Crystal	Space group	Theory	Density of states within about 0.4 eV of the Fermi level [states/eV per atom]
copper germanium selenide (Cu<sub>2</sub>GeSe<sub>3</sub>)	Cm	HSE06	0.060